First-principles data

At the PBEsol level, the (11-20) surface of Ti3Pt2NiSi3 (P3m1) (6.1 Å film) shows a vacuum work function of 4.2 eV.
According to HSE06, Cd substituting for In in Zr5In (P-62m) (1 in 6) has a D(E) averaged from about 0.4 eV below to about 0.4 eV above E<sub>F</sub> of 0.615 states/eV per atom.
According to r²SCAN, neutral interstitial H in Ba<sub>2</sub>NH (R3m) (28-atom cell) (remark: doubtful) has a cell spin magnetic moment of 0.012 μ_B and a maximum local spin moment of 0.000 μ_B.
According to r²SCAN, Nb<sub>3</sub>Ti<sub>3</sub>GeSi<sub>2</sub> (P-62m) has an atomic volume of 16 Å3/atom.
At the SevenNet-0 (machine-learned potential) level, the neutral Si vacancy (site 1 of 3) in AlRh<sub>3</sub>Ca<sub>2</sub>Si<sub>4</sub> (P-4m2) (30-atom cell, from the pure elements) shows a formation energy E<sub>f</sub> of 1.7 eV.
At the r²SCAN level, the neutral Mn vacancy in Co<sub>3</sub>Fe<sub>4</sub>Mn (R-3m) (32-atom cell) shows a D(E) averaged from about 0.4 eV below to about 0.4 eV above E<sub>F</sub> of 0.486 states/eV per atom, a spin polarization ratio near the Fermi energy of -42.86 % and a maximum local spin moment of 3.349 μ_B.
At the HSE06 level, β-Si<sub>3</sub>N<sub>4</sub> shows a calculated max. energy gap near E<sub>F</sub> of 5.785 eV and a calculated energy gap between occupied and unoccupied states of 5.785 eV. Experiment gives Si3N4 (amorphous) a band gap of 5.0 eV (approximate value).
According to PBEsol, a slab model of the (100) surface of In<sub>3</sub>Y<sub>4</sub>Mg (about 10 Å thick ({110} on the underlying cubic axes)) has a D(E) averaged from about 0.2 eV below to about 0.2 eV above E<sub>F</sub> of 0.854 states/eV per atom.